Computed values

Mo2PtRh (space group Pmm2) / r2SCAN / electron-phonon coupling constant λ 0.366 / electrons' mean free path at 300 K 8.611 nm
BaMgCdSb2 (space group F222) / LDA / computed band gap 0.0 eV
Ti2Zr2GeSi (space group P4mm), (001) plane strained biaxially by +2%, remaining dimensions unchanged / PET-OMat-S (machine-learned potential) / lowest optical phonon at the zone centre (negative if imaginary) 117.2 cm⁻¹
BiAuCsRb (space group Ama2) / r2SCAN (remark: doubtful) / mean electronic relative permittivity 7.205 / long-wavelength refractive index (mean over directions) 2.684
Cd4SO3 (space group P63mc) / PBEsol / bulk modulus 91 GPa
BaCaMg2 (space group P4/mmm) / MS0 / formation energy 0.0 eV/atom
TaTiP (space group Pmmn) / r2SCAN / density of states within about 0.2 eV of the Fermi level 0.495 states/eV per atom
C2I4S2 (space group P21/c) / mBEEF / computed smallest direct gap 1.829 eV
YK2SbTe4 (space group P2/m) / PBEsol / electron effective mass 0.20 m_e
Sc2LaBaO6 (space group Fm-3m) / SevenNet-l3i5 (machine-learned potential) / shear modulus (Hill average) 59.16 GPa / Young's modulus (Hill average) 156.1 GPa / elastic constant C11 243.7 GPa / elastic constant C12 94.17 GPa / elastic constant C44 50.57 GPa / Poisson's ratio (Hill average) 0.319
V2HfSrO8 (space group C2/m), under uniaxial strain of -1.5% in the [001] direction / r2SCAN0 / computed band gap 5.6 eV
Mo3V4Zr (space group P4/mmm) / r2SCAN / density of states within about 0.2 eV of the Fermi level 1.200 states/eV per atom